Computed values

formula  system  method  remark  shortest nonbonded O···Si distance between adsorbate O and surface Si [Å]
Mo(CO)6 on clean Si0.5Ge0.5(100)-p(2×2) with buckled dimers  undissociated, 0.82 molecules/nm²  r²SCAN+rVV10  one random arrangement of the alloy; at best metastable, as a reacted form is lower in r2SCAN+rVV10  3.21